Calculated properties

Within PW6B95-D3(BJ)//ωB97X-D3(BJ), the gas-phase ligand exchange SiBr4 + Zn(C2H5)2 → SiBr3CH2CH3 + Zn(C2H5)Br (remark: not checked against measurements) is found to have an enthalpy barrier at 298 K with respect to the free reactants on the singlet potential energy surface of 69.5 kJ/mol.
Tetrakis(dimethylamido)hafnium adsorbed on a full inhibitor layer of acetic acid (bound by AcOH + OH* → C2H3O2* + H2O; 4.1 per nm²), less one molecule per cell, on a-MoO3 with 4.1 OH/nm² (Mo native oxide model) (surface cell area 1.46 nm², p = 10 Pa) was studied in transition-state theory on HSE06-D3(BJ)//r²SCAN+rVV10 (remark: not checked against measurements; a structure isn't fully relaxed; its electronic state is in doubt; one patch of a glass that a learned potential made; the reference layer relaxed to a lower form; with estimated vibrations), where its log₁₀ of the equilibrium fractional surface coverage of the undissociated molecule at 250 °C, reactions excluded equals -0.2.
An O atom (bonded to 3 Al at 1.76 to 1.88 Å; 4.9 Å into the amorphous Al2O3 from the interface) in a stack of interface model of orthorhombic Hf0.5Zr0.5O2(100) on a-Al2O3 was studied in PBEsol ΔSCF on HSE06 geometries (remark: atoms' shifts narrowly missed their lab check; one small model of the interface; the alloy is an ordered stand-in; includes this model's interface dipole), where its O 1s binding energy shift with respect to the average peak position within the orthorhombic Hf0.5Zr0.5O2 equals 0.35 eV, its initial-state part of the O 1s shift (relative to the mean line inside the orthorhombic Hf0.5Zr0.5O2) equals -0.81 eV and its final-state (screening) part of the O 1s shift (relative to the mean line inside the orthorhombic Hf0.5Zr0.5O2) equals 1.16 eV.
the reaction CH3C* → CH3* + C* on Rh(211) was studied in optB88-vdW//rev-vdW-DF2 (remark: not checked against measurements), where its reaction energy for separately adsorbed reactants and products equals 0.17 eV.
The reaction BH2* → BH* + H* (decomposition of an adsorbed fragment; the group's H moves to a surface Si atom that is three or more bonds from its site, and its B atom bonds to a surface Si atom that is two bonds from its site) at the two atoms of one dimer (Si-BH2 and Si-H) on otherwise clean silicon (001) surface with 2×1 periodicity and a single carbon atom immediately below the reaction site (2.36 nm² slab cell) was studied in r²SCAN+rVV10 (remark: the surface rearranged as it relaxed), where its H-Si bond length of the newly formed bond in the product equals 1.49 Å and its B-Si bond length of the newly formed bond in the product equals 2.03 Å.
N(CH3)2* → CH3NCH2* + H* on Ir(111) was studied in rev-vdW-DF2, where its C-H bond length in the transition state (breaking bond) equals 1.40 Å, its imaginary frequency of the transition state (magnitude, rigid slab) equals 632 1/cm, its net charge on the adsorbate at the saddle point (Bader partitioning) equals -0.13 e and its ZPE correction to the forward barrier equals -0.11 eV.
TiO2 in the α-PbO2 structure with 4 O replaced by F and 1 titanium vacancy in a cell of 16 formula units (lowest in energy of the arrangements tried, cell shape and volume relaxed, space group C2) was studied in r²SCAN+rVV10 (remark: not checked against measurements; the α-PbO2-type cell's phonons weren't tested), where its mean distance between titanium and its coordinating neighbours equals 1.934 Å and its CN_eff(Ti) equals 5.5.
Within ωB97M-V//ωB97X-D3(BJ), the gas-phase electron-impact dissociative ionization e + WO2F → WO2⁺ + F + 2e (remark: not checked against measurements) is found to have a thermochemical onset at 0 K of 15.07 eV.